Computed values

crystal & symmetry & case & functional & remark & highest-frequency Γ mode without LO–TO splitting [1/cm] \\
\hline
SiGeCl$_4$ & Pmn2$_1$, No. 31 & biaxially strained by +3% in the (100) plane, cell otherwise fixed & r2SCAN+D3(BJ) & without LO-TO splitting & 606 \\
SiSSe & C2/m, No. 12 & under 1 GPa pressure & r2SCAN+D3(BJ) & without LO-TO splitting & 581 \\
Fe$_2$GdSi$_2$ & I4/mmm, No. 139 & - & SevenNet-l3i5 (machine-learned potential) & without LO-TO splitting & 396 \\
CaInAlS4 & Cmcm & - & DFT-PBEsol & without LO-TO splitting & 463 \\
Pt$_3$Co & C2/m, No. 12 & - & DFT (r2SCAN) & without LO-TO splitting & 211 \\
Cs2K2BeSb2 & R-3m & - & DFT-PBEsol & without LO-TO splitting & 710 \\
Ru$_5$Mo & P-62m, No. 189 & - & DFT (r2SCAN) & without LO-TO splitting & 239 \\
Al$_2$PdCuTa$_2$ & C2/m, No. 12 & - & HSE03 & without LO-TO splitting & 484 \\
Ir2PdAl3 & P4/mmm & - & DFT-PBEsol & without LO-TO splitting & 416 \\
Co3NiRu4 & Im-3m & - & MACE-MPA-0 (machine-learned potential) & without LO-TO splitting & 237 \\
AgCo$_2$Ti$_2$ & Immm, No. 71 & - & EAM (force field) & doubtful: it relaxed to a cell whose proportions differ from the given one's by over 8%; without LO-TO splitting & 334 \\
Cs2AuCdI & P4/nmm & at 8 GPa & DFT (r2SCAN) & without LO-TO splitting & 138 \\
OsPSb & Pmn21 & - & PET-OMat-S+D3(BJ) (machine-learned potential) & without LO-TO splitting & 472 \\
SnTaV$_2$ & Cmcm, No. 63 & in the unit cell of Ti$_2$TaSn & hybrid DFT (HSE06) & without LO-TO splitting & 254 \\
Zn$_4$S$_2$SeTe & Pm, No. 6 & uniaxial [100] strain of -1.6% & DFT (r2SCAN) & without LO-TO splitting & 316 \\
Au$_3$LaGe & Cm, No. 8 & - & DFT-PBEsol & without LO-TO splitting & 220 \\
MnIrCoGe & F-43m & at 3 GPa & hybrid DFT (HSE06) & without LO-TO splitting & 268 \\
RhLa$_2$Se & R-3m, No. 166 & - & MACE-MPA-0 (machine-learned potential) & without LO-TO splitting & 128 \\
Ga$_5$PAs$_3$Sb & R3m, No. 160 & - & DFT (r2SCAN) & without LO-TO splitting & 359 \\
TaSrNO$_2$ & P4mm, No. 99 & - & SevenNet-l3i5 (machine-learned potential) & without LO-TO splitting & 698 \\
SnLa$_2$SrO$_6$ & R3, No. 146 & - & hybrid DFT (HSE06) & without LO-TO splitting & 601 \\
SnPtTe$_3$S & P3m1, No. 156 & - & rVV10 & without LO-TO splitting & 208 \\
calcium indium sulfide & Cccm, No. 66 & - & DFT (r2SCAN) & without LO-TO splitting & 375 \\
CuCo$_3$Ti$_4$ & Pmmm, No. 47 & - & EAM (force field) & without LO-TO splitting & 306 \\